First-principles data

compound, system, method, remark, result
wurtzite AlN with 25% Dy on the cation sublattice, "fully relaxed, single Al36Dy12N48 SQS", r²SCAN+rVV10, -, "ε11^S (static, ⊥ c) 9.76; c-axis static dielectric constant, strain-clamped 12.22"
Ge, "B-vacancy complex (B_Ge–V_Ge), at the measured lattice, charge 0, spin 1/2, about Cs symmetry, nucleus: Ge with 3 Ge at 2.47 to 2.54 Å, 3.61 Å from the atom with the most spin, mean of 2 alike", DD-PBE0 on HSE06 geometries, sensitive to the k-mesh, net spin within the atom's Voronoi cell 0.032 electrons
O at an interstitial site in amorphous Ga-Zn oxide (Ga:Zn = 1:1 at. ratio), "at a site where it rests at charge 0 as a peroxide ion, with O bonded to Zn at 1.99 Å, Ga at 2.01 Å, and O bonded to Ga at 1.89 Å", DD-PBE0, "a learned potential made the glass; not checked against measurements, and a related check on crystals missed; a single hole may be bound too weakly; one site in one model; includes a lasting rearrangement of the glass", effective electron correlation energy (U) -0.51 eV
"hydroxylated α-Al2O3(0001), with 15.3 bridging OH per nm²", "Cl atom (bonded to Zr; accepting an H bond from O; one of 4 alike) of intact adsorbed ZrCl4, coverage 0.73 per nm²", r²SCAN ΔSCF on r²SCAN+rVV10 geometries, "its lab check passed, but had no case like this", Cl 2p3/2 XPS peak position on a binding-energy scale zeroed at the adsorbate-free surface's vacuum level and calibrated with one measured line 202.09 eV